Computed values

At the r2SCAN meta-GGA level, rhombohedral YFeCo2 in R-3m shows a volume of 14.9 Å^3/atom.
According to r2SCAN meta-GGA, D019 Fe3Ge in P63/mmc has a calculated band gap of 0.00 eV.
According to r2SCAN+U, NiPdF6 in Fm-3m has a calculated direct gap E_g^dir of 1.67 eV.
According to r2SCAN meta-GGA, tetragonal LiMg5Ni2O8 in P4/mmm has a volumetric mass density of 4.35 g/cm3, an E_compound − E_competing phases of 50 meV per atom, an energy of cohesion of 4.99 eV per atom and a DOS(E_F) of 0.18 per eV per atom.
At the DD-r2SCANH with spin-orbit coupling level, ZnAl2S4 in I-4 shows a calculated band gap of 4.98 eV. When ZnAl2S4 (spinel, Fd-3m) is measured, the band gap is 3.42 eV.
According to DFT (PBEsol), triclinic cesium dicyanamide in P1 has a formation energy of -0.28 eV per atom.
According to r2SCAN+U, LuUCl8 in I-4 (remark: the magnetic order is undecided) has a magnetization M of 0.10 Bohr magnetons per atom.
According to r2SCAN meta-GGA, AgTiO3 in Pbcm has a formation energy of -1.92 eV per atom.